Relaxed structures from a DFT study of an O vacancy near the interface of Al2O3 on 4H-SiC(0001)

They can include metastable forms and reference structures, such as a clean host or a free molecule. Learned potentials proposed many of the starting structures, and made any amorphous part.

A reaction's end (Al50C75H6O80Si75, charge +2), relaxed in r2SCAN:
286
Lattice="11.0974 0 0 -0.4268 11.0892 0 0.2194 0.2714 24.2736" pbc="T T T"
C 8.17 0.779 0.117
C 10.315 3.06 0.218
C 7.304 3.725 0.208
C 4.273 4.417 0.166
C 6.476 6.635 0.217
C 0.433 8.183 0.209
C 8.673 8.894 0.247
C 5.579 9.609 0.17
C 0.049 0.071 0.286
C 5.167 1.496 0.304
C 3.42 7.489 0.262
C 2.579 10.455 0.279
C 2.204 2.316 0.371
C 1.283 5.212 0.37
C 9.453 5.956 0.42
Si 6.477 0.245 0.793
Si 8.597 2.502 0.784
Si 5.599 3.25 0.832
Si 4.733 6.167 0.754
Si 6.885 8.38 0.776
Si 8.993 10.663 0.843
Si 0.451 1.821 0.874
Si 7.722 5.428 0.892
Si 1.699 6.991 0.859
Si 3.917 9.184 0.886
Si 0.866 9.877 0.875
Si 3.485 1.052 0.972
Si 2.632 4.034 0.994
Si 10.699 4.719 1.048
Si 9.907 7.676 0.98
C 6.469 0.277 2.716
C 8.599 2.503 2.72
C 5.602 3.249 2.744
C 4.736 6.204 2.698
C 6.908 8.417 2.702
C 9.024 10.647 2.744
C 3.474 1.039 2.818
C 0.493 1.785 2.771
C 2.62 4.006 2.843
C 7.731 5.45 2.781
C 1.754 6.945 2.768
C 9.883 7.684 2.834
C 3.891 9.181 2.765
C 0.916 9.905 2.767
C 10.72 4.721 2.879
Si 5.188 7.923 3.343
Si 1.758 0.538 3.403
Si 9.871 1.284 3.376
Si 6.893 2.01 3.35
Si 3.915 2.769 3.424
Si 8.999 4.217 3.419
Si 6.018 4.976 3.378
Si 3.051 5.739 3.408
Si 0.066 6.458 3.45
Si 8.163 7.182 3.391
Si 2.188 8.669 3.395
Si 10.302 9.419 3.399
Si 7.318 10.141 3.358
Si 4.345 10.888 3.395
Si 0.915 3.492 3.451
C 1.769 0.535 5.298
C 9.881 1.283 5.281
C 6.891 2.014 5.27
C 3.912 2.758 5.314
C 0.926 3.492 5.332
C 9.02 4.232 5.308
C 6.029 4.978 5.288
C 3.056 5.723 5.309
C 0.074 6.455 5.33
C 8.172 7.188 5.287
C 5.187 7.923 5.263
C 2.197 8.666 5.293
C 10.312 9.415 5.288
C 7.32 10.141 5.268
C 4.336 10.884 5.291
Si 6.47 0.286 5.881
Si 3.478 1.028 5.907
Si 0.492 1.764 5.919
Si 8.596 2.512 5.898
Si 5.621 3.255 5.908
Si 2.636 3.995 5.934
Si 10.736 4.727 5.931
Si 7.741 5.467 5.912
Si 4.76 6.208 5.927
Si 1.78 6.948 5.94
Si 9.882 7.689 5.91
Si 6.894 8.413 5.889
Si 3.906 9.152 5.897
Si 0.92 9.896 5.912
Si 9.032 10.641 5.884
C 6.471 0.282 7.797
C 3.48 1.026 7.805
C 0.501 1.761 7.809
C 8.602 2.52 7.794
C 5.63 3.258 7.815
C 2.644 3.99 7.829
C 10.746 4.731 7.819
C 7.758 5.471 7.803
C 4.765 6.205 7.839
C 1.787 6.942 7.837
C 9.888 7.691 7.794
C 6.899 8.406 7.784
C 3.903 9.152 7.8
C 0.928 9.885 7.803
C 9.043 10.637 7.773
Si 8.207 0.785 8.347
Si 5.181 1.539 8.383
Si 2.206 2.268 8.432
Si 10.319 3.001 8.415
Si 7.332 3.767 8.447
Si 9.464 5.976 8.433
Si 0.494 8.162 8.447
Si 8.605 8.913 8.41
Si 5.613 9.611 8.378
Si 2.624 10.386 8.433
Si -0.343 11.117 8.419
Si 4.349 4.477 8.475
Si 1.362 5.216 8.455
Si 6.481 6.684 8.451
Si 3.488 7.439 8.478
C 8.198 0.785 10.252
C 5.195 1.523 10.316
C 2.216 2.267 10.342
C 10.312 2.994 10.303
C 9.485 5.995 10.312
C 8.598 8.927 10.293
C 5.621 9.619 10.294
C 2.619 10.395 10.336
C 10.755 11.102 10.317
C 7.345 3.783 10.374
C 4.362 4.452 10.408
C 1.375 5.204 10.36
C 6.493 6.681 10.35
C 3.495 7.459 10.41
C 0.498 8.149 10.352
Si 6.485 0.263 10.489
Si 8.603 2.514 10.839
Si 3.472 1.023 10.913
Si 0.494 1.753 10.89
Si 10.739 4.74 10.926
Si 9.035 10.634 10.878
Si 5.669 3.229 11.009
Si 2.636 3.979 10.977
Si 7.825 5.529 11.024
Si 4.791 6.206 10.99
Si 1.775 6.92 10.98
Si 9.874 7.717 10.967
Si 6.911 8.399 10.953
Si 3.917 9.211 10.994
Si 0.923 9.857 10.963
H 0.485 1.721 12.371
O 8.492 2.377 12.489
O 10.676 4.736 12.518
H 4.778 6.183 12.485
O 9.035 10.757 12.516
O 3.542 1.102 12.574
O 9.712 7.934 12.624
O 6.897 8.338 12.561
O 3.953 9.492 12.607
O 0.876 9.653 12.619
H 6.637 0.155 12.669
O 5.747 3.002 12.657
O 2.663 3.957 12.671
O 8.068 5.699 12.67
O 1.796 6.866 12.654
H 6.188 10.479 12.66
Al 8.079 7.491 13.567
Al 9.533 1.144 13.667
Al 7.136 2.611 13.685
Al 9.421 4.386 13.669
Al 10.072 9.49 13.701
Al 3.916 10.922 13.713
Al 3.457 2.648 13.802
Al 1.776 8.396 13.781
Al 2.485 5.397 13.962
O 10.223 2.751 14.135
O 10.423 11.205 14.378
O 7.829 1.084 14.479
O 4.625 1.538 14.635
O 7.819 3.92 14.593
O 8.601 8.994 14.612
O 2.564 10.136 14.64
O 1.948 1.814 14.69
O 3.796 4.264 14.792
O 2.767 7.068 14.774
O 0.316 8.755 14.827
Al 1.003 11.122 14.892
O 1.176 4.601 15
O 9.755 5.469 15.049
Al 0.583 2.891 15.059
O 5.133 10.343 15.105
O 7.533 6.896 15.219
Al 6.618 11.196 15.717
Al 7.898 5.252 15.768
Al 0.088 5.565 16.053
Al 3.829 9.564 16.125
Al 8.079 8.442 16.231
Al 4.675 1.371 16.357
Al 4.383 4.405 16.452
Al 2.783 7.167 16.544
O 10.926 2.415 16.619
O 0.562 10.778 16.615
O 6.197 4.407 16.722
O 0.934 6.928 16.715
Al 0.307 8.638 16.669
O 6.379 1.463 16.786
O 4.481 7.963 16.856
O 2.27 8.903 16.851
O 7.316 10.074 16.879
O 3.483 11.069 17.068
O 4.021 2.789 17.193
O 9.634 8.482 17.161
O 8.874 5.112 17.306
O 3.202 5.534 17.292
Al 0.207 1.024 17.646
Al 6.827 2.987 17.692
O 0.307 4.721 17.675
O 7.246 7.462 17.705
Al 10.007 3.592 17.768
Al 1.889 10.469 17.865
O 8.506 2.658 18.1
Al 5.588 7.767 18.241
O 1.856 1.137 18.377
Al 8.627 6.537 18.37
Al 1.841 5.186 18.459
O 9.619 11.212 18.537
O 0.539 9.106 18.593
Al 3.264 2.159 18.666
Al 7.073 10.318 18.676
O 5.494 9.488 18.867
Al 9.856 9.141 19.005
O 10.659 2.546 19.171
O 2.349 3.589 19.248
O 6.134 3.475 19.346
Al 9.11 1.449 19.402
O 9.808 7.279 19.434
O 2.635 10.029 19.376
O 7.334 0.827 19.517
O 4.594 1.188 19.47
O 5.328 6.461 19.532
O 8.127 9.301 19.606
O 8.115 5.529 19.748
O 1.654 6.464 19.698
Al 4.265 10.463 19.681
Al 1.74 8.435 19.838
Al 6.456 5.129 19.956
Al 0.981 2.845 20.139
Al 5.904 2.054 20.455
O 3.362 8.15 20.583
Al 9.416 6.298 20.926
O 10.169 9.735 20.898
O 1.504 1.371 21.036
Al 4.39 6.91 21.09
O 9.602 1.188 21.19
O 0.619 4.197 21.174
Al 1.481 5.818 21.443
Al 8.499 9.19 21.404
O 4.498 10.333 21.437
Al 11.136 0.268 21.486
O 1.332 9.087 21.524
O 4.403 2.559 21.585
O 3.393 5.473 21.599
O 11.001 6.841 21.747
O 8.264 7.404 21.71
O 7.191 2.341 21.779
O 6.429 5.146 21.783
O 5.716 7.889 21.853
O 9.222 4.697 22.009
Al 3.002 9.334 22.039
O 7.262 10.375 21.959
Al 2.969 1.437 22.129
Al 8.252 0.952 22.384
Al 7.639 3.957 22.519
Al 5.747 9.609 22.479
Al 3.925 4.066 22.609
Al 6.869 6.788 22.566
Al -0.008 8.498 22.557
Al 10.811 4.209 22.739
O 2.738 10.954 23.028
O 0.379 0.359 23.134
O 3.496 8.016 23.101
O 9.375 9.149 23.101
O 2.594 2.818 23.169
O 1.214 5.244 23.216
H 5.361 1.761 23.484
H 9.721 6.278 23.606

A reaction's end (Al50C75H6O80Si75, charge +2), relaxed in r2SCAN:
286
Lattice="11.0974 0 0 -0.4268 11.0892 0 0.2194 0.2714 24.2736" pbc="T T T"
C 8.181 0.776 0.117
C 10.326 3.054 0.211
C 7.316 3.724 0.205
C 4.282 4.415 0.165
C 6.485 6.634 0.217
C 0.444 8.182 0.209
C 8.685 8.892 0.245
C 5.589 9.607 0.169
C 0.06 0.068 0.288
C 5.176 1.492 0.303
C 3.429 7.485 0.255
C 2.588 10.452 0.285
C 2.214 2.312 0.37
C 1.292 5.207 0.364
C 9.463 5.954 0.417
Si 6.488 0.243 0.795
Si 8.609 2.498 0.784
Si 5.61 3.246 0.829
Si 4.742 6.164 0.753
Si 6.896 8.378 0.775
Si 9.004 10.66 0.846
Si 0.461 1.817 0.877
Si 7.733 5.426 0.891
Si 1.709 6.986 0.857
Si 3.927 9.179 0.886
Si 0.876 9.874 0.882
Si 3.495 1.049 0.974
Si 2.641 4.029 0.994
Si 10.708 4.714 1.042
Si 9.917 7.673 0.981
C 6.478 0.271 2.716
C 8.61 2.496 2.718
C 5.611 3.242 2.739
C 4.744 6.198 2.695
C 6.917 8.413 2.699
C 9.033 10.641 2.746
C 3.482 1.033 2.819
C 0.502 1.778 2.772
C 2.628 3.998 2.841
C 7.742 5.445 2.779
C 1.761 6.938 2.765
C 9.892 7.679 2.833
C 3.899 9.174 2.762
C 0.924 9.899 2.771
C 10.729 4.713 2.873
Si 5.197 7.919 3.341
Si 1.767 0.532 3.409
Si 9.882 1.276 3.381
Si 6.903 2.002 3.35
Si 3.925 2.762 3.424
Si 9.008 4.209 3.418
Si 6.029 4.969 3.373
Si 3.058 5.732 3.406
Si 0.072 6.45 3.449
Si 8.171 7.177 3.392
Si 2.197 8.662 3.398
Si 10.31 9.413 3.405
Si 7.327 10.136 3.362
Si 4.354 10.882 3.397
Si 0.922 3.484 3.451
C 1.779 0.526 5.304
C 9.893 1.272 5.286
C 6.903 2.002 5.265
C 3.921 2.748 5.312
C 0.932 3.481 5.332
C 9.028 4.219 5.307
C 6.04 4.967 5.278
C 3.063 5.712 5.305
C 0.077 6.442 5.329
C 8.178 7.183 5.287
C 5.196 7.918 5.257
C 2.206 8.656 5.295
C 10.319 9.408 5.295
C 7.329 10.133 5.268
C 4.343 10.876 5.29
Si 6.478 0.276 5.891
Si 3.49 1.019 5.916
Si 0.503 1.755 5.93
Si 8.606 2.495 5.904
Si 5.634 3.24 5.903
Si 2.642 3.98 5.929
Si 10.741 4.713 5.935
Si 7.751 5.46 5.904
Si 4.772 6.201 5.908
Si 1.783 6.935 5.934
Si 9.887 7.681 5.913
Si 6.899 8.412 5.897
Si 3.918 9.146 5.902
Si 0.929 9.887 5.918
Si 9.036 10.633 5.898
C 6.474 0.269 7.787
C 3.495 1.015 7.815
C 0.515 1.751 7.828
C 8.611 2.495 7.796
C 5.644 3.241 7.802
C 2.648 3.97 7.826
C 10.751 4.71 7.828
C 7.77 5.464 7.791
C 4.779 6.196 7.808
C 1.786 6.922 7.828
C 9.894 7.681 7.799
C 6.9 8.406 7.794
C 3.915 9.142 7.805
C 0.936 9.875 7.811
C 9.04 10.629 7.789
Si 8.179 0.765 8.391
Si 5.208 1.512 8.409
Si 10.318 2.978 8.431
Si 7.354 3.754 8.418
Si 4.359 4.469 8.423
Si 9.473 5.963 8.433
Si 6.492 6.679 8.436
Si 3.493 7.417 8.439
Si 0.5 8.151 8.445
Si 8.605 8.903 8.418
Si 5.623 9.628 8.425
Si 2.637 10.377 8.435
Si -0.343 11.105 8.424
Si 2.227 2.247 8.454
Si 1.366 5.194 8.452
C 8.169 0.762 10.283
C 5.217 1.524 10.316
C 10.309 2.967 10.331
C 7.374 3.776 10.331
C 4.372 4.458 10.332
C 9.498 5.98 10.316
C 6.506 6.668 10.335
C 8.597 8.909 10.305
C 5.61 9.615 10.344
C 2.638 10.378 10.344
C 10.758 11.09 10.32
C 2.245 2.245 10.403
C 1.38 5.171 10.369
C 3.486 7.403 10.35
C 0.507 8.138 10.36
Si 6.471 0.255 10.87
Si 0.503 1.732 10.905
Si 8.584 2.48 10.868
Si 5.686 3.255 10.862
Si 10.741 4.712 10.937
Si 4.804 6.192 10.934
Si 3.902 9.12 10.932
Si 9.021 10.628 10.866
Si 3.531 0.999 10.959
Si 2.681 3.978 10.96
Si 7.834 5.509 11.009
Si 1.777 6.891 10.956
Si 9.877 7.704 10.967
Si 6.901 8.387 10.974
Si 0.932 9.857 10.953
H 6.366 0.254 12.403
H 0.5 1.67 12.387
H 4.774 6.161 12.431
O 8.399 2.391 12.527
O 10.682 4.707 12.531
O 9.018 10.729 12.509
O 3.697 0.958 12.642
O 5.762 3.278 12.558
O 1.816 6.85 12.64
O 9.723 7.907 12.635
O 6.895 8.25 12.578
O 3.776 9.168 12.596
O 0.898 9.689 12.617
O 2.893 4.062 12.681
O 8.078 5.641 12.666
Al 3.965 10.655 13.528
Al 4.34 3.419 13.612
Al 9.378 4.3 13.635
Al 8.079 7.415 13.568
Al 9.486 1.113 13.669
Al 1.903 8.451 13.69
Al 9.982 9.479 13.673
H 2.314 1.563 13.82
Al 6.997 2.528 13.806
Al 2.499 5.528 13.938
O 10.245 2.696 14.084
O 10.312 11.147 14.423
O 7.858 1.049 14.516
O 5.17 2.213 14.643
O 7.799 3.865 14.62
O 8.578 8.929 14.615
O 2.623 10.078 14.614
O 1.858 1.554 14.689
O 4.026 4.704 14.791
O 2.769 7.163 14.759
O 0.379 8.901 14.831
Al 0.867 10.795 14.898
Al 0.594 2.852 15.01
O 1.285 4.549 14.973
O 9.805 5.342 15.047
O 5.07 10.567 15.03
O 7.58 6.824 15.234
Al 6.643 11.212 15.747
Al 7.959 5.192 15.792
Al 0.152 5.523 16.024
Al 3.799 9.663 16.098
Al 4.756 1.498 16.215
Al 8.077 8.399 16.235
Al 4.483 4.529 16.502
Al 2.807 7.235 16.524
O 10.966 2.433 16.589
O 0.948 6.947 16.639
Al 0.307 8.642 16.71
O 0.526 10.762 16.662
O 6.277 4.434 16.794
O 4.513 8.066 16.807
O 6.408 1.442 16.852
O 2.283 8.956 16.875
O 7.286 10.037 16.868
O 3.447 11.223 16.94
O 4.033 2.872 17.107
O 9.634 8.466 17.167
O 8.954 5.13 17.325
O 3.253 5.623 17.312
Al 0.203 1.053 17.656
Al 6.865 2.975 17.738
O 0.39 4.722 17.659
O 7.247 7.456 17.703
Al 10.061 3.616 17.764
Al 1.907 10.535 17.844
O 8.554 2.686 18.119
Al 5.594 7.81 18.228
O 1.871 1.18 18.357
Al 8.645 6.549 18.374
Al 1.903 5.202 18.473
O 9.609 11.222 18.529
Al 3.314 2.177 18.586
O 0.541 9.089 18.607
Al 7.091 10.336 18.678
O 5.504 9.52 18.87
Al 9.863 9.141 19.024
O 10.72 2.532 19.139
O 2.416 3.6 19.234
O 2.659 10.064 19.335
O 4.616 1.211 19.441
Al 9.132 1.464 19.41
O 6.142 3.488 19.363
O 9.818 7.285 19.447
O 7.36 0.846 19.516
O 5.329 6.49 19.522
O 8.129 9.3 19.606
O 8.119 5.544 19.747
O 1.683 6.481 19.7
Al 4.28 10.488 19.694
Al 1.759 8.461 19.833
Al 6.459 5.155 19.953
Al 1.043 2.839 20.114
Al 5.902 2.073 20.47
O 3.384 8.193 20.573
Al 9.426 6.302 20.933
O 10.172 9.754 20.891
O 1.526 1.366 21.031
Al 4.393 6.936 21.092
O 9.623 1.214 21.192
O 0.648 4.189 21.153
Al 1.491 5.822 21.442
Al 8.509 9.195 21.409
O 4.507 10.364 21.445
Al 11.151 0.279 21.489
O 1.343 9.108 21.516
O 4.413 2.56 21.59
O 3.407 5.487 21.595
O 11.018 6.848 21.746
O 8.274 7.409 21.715
O 7.202 2.349 21.781
O 6.44 5.16 21.78
O 5.728 7.907 21.85
O 9.243 4.695 21.999
O 7.276 10.388 21.954
Al 2.982 1.439 22.133
Al 3.01 9.348 22.05
Al 8.267 0.964 22.386
Al 7.652 3.967 22.516
Al 5.762 9.626 22.48
Al 3.932 4.073 22.61
Al 6.875 6.799 22.568
Al 0.01 8.502 22.561
Al 10.834 4.189 22.725
O 2.743 10.957 23.034
O 0.391 0.358 23.136
O 3.5 8.011 23.09
O 9.391 9.153 23.097
O 2.6 2.82 23.167
O 1.227 5.235 23.207
H 5.37 1.754 23.483
H 9.733 6.273 23.604

A reaction's end (Al50C75H6O80Si75, charge +2), relaxed in r2SCAN:
286
Lattice="11.0974 0 0 -0.4268 11.0892 0 0.2194 0.2714 24.2736" pbc="T T T"
C 8.178 0.78 0.116
C 10.325 3.059 0.213
C 7.315 3.728 0.204
C 4.282 4.418 0.164
C 6.484 6.638 0.215
C 0.442 8.186 0.205
C 8.682 8.896 0.245
C 5.586 9.611 0.169
C 0.058 0.073 0.285
C 5.176 1.497 0.304
C 3.428 7.492 0.26
C 2.587 10.457 0.28
C 2.213 2.317 0.369
C 1.292 5.213 0.363
C 9.462 5.958 0.416
Si 4.741 6.168 0.749
Si 6.487 0.247 0.79
Si 8.607 2.503 0.779
Si 5.61 3.251 0.826
Si 6.894 8.382 0.771
Si 9.002 10.665 0.841
Si 0.46 1.822 0.873
Si 7.732 5.43 0.886
Si 1.707 6.991 0.854
Si 3.925 9.186 0.884
Si 0.875 9.879 0.875
Si 3.494 1.054 0.971
Si 2.64 4.035 0.99
Si 10.708 4.719 1.04
Si 9.917 7.678 0.976
C 6.479 0.278 2.715
C 8.611 2.503 2.716
C 5.613 3.249 2.739
C 4.745 6.205 2.694
C 6.918 8.419 2.698
C 9.035 10.648 2.744
C 3.484 1.039 2.818
C 0.504 1.785 2.771
C 2.629 4.005 2.84
C 7.743 5.451 2.775
C 1.762 6.945 2.764
C 9.894 7.685 2.83
C 3.9 9.182 2.763
C 0.926 9.906 2.767
C 10.731 4.72 2.873
Si 6.905 2.01 3.345
Si 5.198 7.926 3.335
Si 1.768 0.538 3.404
Si 9.884 1.284 3.376
Si 3.925 2.77 3.42
Si 0.924 3.491 3.449
Si 9.01 4.217 3.413
Si 6.03 4.977 3.369
Si 3.059 5.738 3.402
Si 0.074 6.456 3.445
Si 8.174 7.182 3.384
Si 2.197 8.669 3.392
Si 10.313 9.419 3.398
Si 7.33 10.142 3.354
Si 4.356 10.89 3.392
C 1.781 0.534 5.302
C 9.896 1.282 5.283
C 6.906 2.013 5.265
C 3.924 2.757 5.311
C 0.935 3.489 5.331
C 9.032 4.23 5.303
C 6.042 4.978 5.277
C 3.066 5.72 5.303
C 0.081 6.449 5.327
C 8.184 7.188 5.281
C 5.199 7.926 5.254
C 2.207 8.664 5.291
C 10.325 9.414 5.289
C 7.334 10.142 5.265
C 4.348 10.885 5.29
Si 6.485 0.286 5.876
Si 3.491 1.028 5.907
Si 0.506 1.765 5.928
Si 8.611 2.511 5.896
Si 5.636 3.254 5.896
Si 2.644 3.991 5.928
Si 10.745 4.722 5.933
Si 7.754 5.467 5.902
Si 4.773 6.209 5.907
Si 1.787 6.943 5.932
Si 9.893 7.687 5.907
Si 6.906 8.415 5.881
Si 3.916 9.152 5.89
Si 0.933 9.895 5.915
Si 9.046 10.641 5.884
C 6.487 0.281 7.796
C 3.497 1.024 7.809
C 0.519 1.76 7.828
C 8.618 2.517 7.793
C 5.648 3.259 7.801
C 2.652 3.982 7.826
C 10.753 4.721 7.826
C 7.772 5.472 7.793
C 4.78 6.207 7.808
C 1.791 6.932 7.825
C 9.899 7.689 7.791
C 6.913 8.408 7.775
C 3.913 9.15 7.795
C 0.944 9.884 7.81
C 9.058 10.636 7.775
Si 8.225 0.787 8.35
Si 5.2 1.541 8.372
Si 10.327 2.992 8.438
Si 7.355 3.768 8.434
Si 4.359 4.484 8.433
Si 9.476 5.974 8.433
Si 6.494 6.686 8.432
Si 3.494 7.426 8.447
Si 0.505 8.158 8.444
Si 8.618 8.913 8.407
Si 5.625 9.609 8.367
Si 2.64 10.388 8.438
Si -0.329 11.114 8.428
Si 2.229 2.259 8.452
Si 1.367 5.207 8.453
C 8.213 0.784 10.256
C 5.229 1.538 10.309
C 10.313 2.975 10.339
C 4.371 4.469 10.339
C 9.494 5.993 10.312
C 6.502 6.688 10.327
C 0.511 8.142 10.349
C 8.609 8.926 10.29
C 5.625 9.616 10.287
C -0.325 11.097 10.326
C 2.257 2.25 10.388
C 7.368 3.791 10.358
C 1.375 5.186 10.363
C 3.493 7.429 10.361
C 2.645 10.395 10.356
Si 6.505 0.26 10.476
Si 0.517 1.741 10.921
Si 8.589 2.506 10.897
Si 5.682 3.277 10.914
Si 10.735 4.728 10.941
Si 4.803 6.208 10.949
Si 6.921 8.399 10.943
Si 3.92 9.153 10.938
Si 9.047 10.633 10.884
Si 3.54 1.013 10.963
Si 2.667 3.987 10.957
Si 7.829 5.539 11.022
Si 1.779 6.904 10.968
Si 9.883 7.714 10.968
Si 0.937 9.848 10.967
H 0.536 1.688 12.399
H 4.784 6.18 12.441
O 8.379 2.369 12.542
O 10.643 4.73 12.529
O 9.023 10.756 12.518
O 3.806 1.058 12.645
O 5.67 3.199 12.593
O 2.82 4.017 12.648
O 1.802 6.845 12.642
O 9.713 7.93 12.623
O 6.897 8.348 12.554
O 3.924 9.278 12.571
O 0.896 9.641 12.614
O 8.027 5.724 12.661
H 6.321 10.389 12.71
H 6.193 11.145 12.684
Al 4.105 3.049 13.599
Al 8.069 7.462 13.558
Al 3.887 10.687 13.587
Al 9.507 1.125 13.703
Al 9.425 4.282 13.697
Al 10.045 9.476 13.718
Al 1.751 8.375 13.775
Al 6.953 2.559 13.853
Al 2.511 5.443 13.954
O 10.288 2.698 14.106
O 10.4 11.164 14.392
O 7.862 1.066 14.55
O 7.812 3.89 14.607
O 8.571 8.973 14.608
O 2.557 10.062 14.613
O 5.199 2.103 14.675
O 3.95 4.496 14.75
O 1.992 1.684 14.848
O 2.751 7.104 14.768
O 0.296 8.738 14.826
Al 0.984 11.096 14.923
Al 0.673 2.826 15.049
O 1.246 4.57 14.982
O 9.784 5.384 15.061
O 5.036 10.533 15.058
O 7.561 6.861 15.222
Al 7.935 5.222 15.783
Al 6.615 11.221 15.766
Al 0.137 5.527 16.035
Al 3.78 9.627 16.12
Al 8.071 8.417 16.23
Al 4.713 1.455 16.25
Al 4.443 4.462 16.453
Al 2.789 7.198 16.534
O 10.908 2.421 16.604
O 0.512 10.727 16.639
O 0.942 6.927 16.7
Al 0.292 8.637 16.677
O 6.244 4.415 16.759
O 4.495 8.035 16.818
O 6.375 1.414 16.892
O 2.265 8.925 16.867
O 7.274 10.038 16.873
O 3.421 11.175 16.972
O 4.029 2.836 17.141
O 9.622 8.47 17.169
O 8.909 5.121 17.325
O 3.239 5.577 17.29
Al 0.18 1.026 17.627
Al 6.831 2.975 17.727
O 0.352 4.706 17.663
O 7.24 7.453 17.701
Al 10.025 3.598 17.762
Al 1.868 10.496 17.859
O 8.515 2.673 18.119
Al 5.588 7.795 18.225
O 1.833 1.149 18.365
Al 8.633 6.544 18.372
Al 1.875 5.189 18.451
O 9.59 11.218 18.529
Al 3.273 2.153 18.595
O 0.533 9.1 18.609
Al 7.077 10.332 18.682
O 5.493 9.507 18.87
Al 9.852 9.138 19.013
O 10.671 2.547 19.169
O 2.381 3.585 19.228
O 2.653 10.037 19.341
Al 9.114 1.465 19.412
O 6.13 3.484 19.363
O 9.81 7.284 19.442
O 7.338 0.834 19.541
O 4.588 1.202 19.456
O 5.325 6.48 19.521
O 8.12 9.298 19.608
O 1.674 6.467 19.692
Al 4.27 10.482 19.686
O 8.112 5.544 19.753
Al 1.746 8.447 19.833
Al 6.453 5.144 19.951
Al 1.01 2.838 20.113
Al 5.898 2.061 20.461
O 3.363 8.169 20.588
Al 9.421 6.302 20.928
O 10.166 9.745 20.897
O 1.514 1.368 21.032
Al 4.392 6.922 21.081
O 9.611 1.198 21.197
O 0.644 4.188 21.163
Al 1.49 5.817 21.433
Al 8.501 9.194 21.406
O 4.499 10.349 21.439
Al 11.144 0.274 21.487
O 1.335 9.113 21.517
O 4.412 2.557 21.594
O 3.405 5.48 21.597
O 11.015 6.848 21.742
O 8.272 7.408 21.72
O 7.194 2.347 21.785
O 6.433 5.155 21.782
O 5.719 7.897 21.85
O 9.237 4.696 22.004
Al 3.003 9.344 22.044
O 7.267 10.379 21.963
Al 2.974 1.442 22.125
Al 8.256 0.959 22.382
Al 7.648 3.964 22.512
Al 5.751 9.616 22.477
Al 3.933 4.07 22.605
Al 6.871 6.794 22.563
Al 0.001 8.505 22.551
Al 10.829 4.196 22.725
O 2.744 10.96 23.032
O 0.391 0.362 23.135
O 3.501 8.024 23.101
O 9.386 9.156 23.1
O 2.599 2.821 23.168
O 1.223 5.242 23.209
H 5.368 1.76 23.483
H 9.735 6.277 23.602
